Computed values

With MACE-MPA-0 (machine-learned potential), we obtain for AlZnY (P-62m, No. 189) a bulk modulus of 72 GPa.
With SevenNet-l3i5 (machine-learned potential), we obtain for TiWHf2O8 (Immm, No. 71) a lowest optical phonon at the zone centre (negative if imaginary) of -104.2 cm⁻¹.
Calculations on LaMgSb2 (P4/nmm, No. 129) with DFT-PBEsol yield a density of states within about 0.4 eV of the Fermi level of 0.491 states/eV per atom.
Calculations on Ti substituting for vanadium (8-fold site) in Ag2V3 (I4/mmm, No. 139) (on 1 of 15 sublattice sites) with hybrid DFT (HSE06) (remark: doubtful: it includes the strain energy of another functional's geometry) yield a substitution energy of 0.59 eV.
Calculations on a neutral Rh vacancy in a sheet of GaRhSe3 (20-site supercell, all Δμ = 0 relative to the elemental phases) with DFT (LDA) (remark: doubtful: it includes the strain energy of another functional's geometry) yield a formation energy of 2.25 eV.
With hybrid DFT (HSE06), we obtain for Te substituting for S (site 5 of 5) in MgZn7S5Se3 (P3m1) (1 in 15) (remark: doubtful: it includes the strain energy of another functional's geometry) a substitution energy of 0.92 eV.
Calculations on the (010) surface of YSc2Hf3N6 (C2/m) (4.8 Å film) with hybrid DFT (HSE06) yield a density of states within about 0.2 eV of the Fermi level of 0.386 states/eV per atom.
With PET-MAD-S 1.6 (machine-learned potential), we obtain for neutral interstitial S in SnPbSSe (R3m, No. 160) (32-site supercell, all Δμ = 0 relative to the elemental phases) a formation energy of 1.37 eV.
Calculations on NiAu2Zn3 (P4/mmm) with SevenNet-0 (machine-learned potential) (remark: doubtful: it relaxed to a cell whose proportions differ from the given one's by over 8%) yield an elastic constant C44 of 4.20 GPa and a Poisson's ratio (Hill average) of 0.475.
Calculations on the (100) facet of ordered Cs0.2K0.8H (C2/m, No. 12) (slab thickness = 11.7 Å) with DFT (r2SCAN) yield an electron affinity of 0.87 eV.
Calculations on a (10-10) film of Zr6AlAs2 (about 13 Å thick (on the ordered crystal's own axes), with Hf for the outermost Zr) with DFT (r2SCAN) yield a work function of 3.68 eV.
Calculations on the (110) surface of Tl2HgBr4 (C2/m) (8.4 Å film) with hybrid DFT (HSE06) yield a mean distance to the nearest neighbour of 2.787 Å, a distance between the film's outermost nuclei of 6.979 Å and a shortest distance between two atoms of 2.561 Å.
Calculations on L21 SnCuRh2 with hybrid DFT (HSE06) yield a density of states within about 0.2 eV of the Fermi level of 0.297 states/eV per atom and a mean Fermi velocity of 7.028 10⁵ m/s.
With hybrid DFT (HSE06), we obtain for AgDySb2 (P4/nmm, No. 129) a calculated band gap of 0.00 eV.
Calculations on a neutral Fe vacancy (site 1 of 4) in Fe15Co (Pm-3m) (32-atom cell) with PBEsol+DMFT yield a largest lasting moment of a d shell in the paramagnet of 1.851 μB and a largest instantaneous moment of a d shell of 2.390 μB.
With hybrid DFT (HSE06), we obtain for Zn substituting for Ni (next to 4 Al and 8 Ni) in AlNi6Zr (P4/mmm, No. 123) (on 1 of 24 sublattice sites) a substitution energy of -0.68 eV.